PBEsol gives Pt_Pd^{0} in tetragonal Pt2PdAl [P4/mbm, tetragonal] (32-atom supercell) a near-Fermi-level density of states (DOS, window half-width ≈ 0.4 eV) of 0.643 states/eV per atom.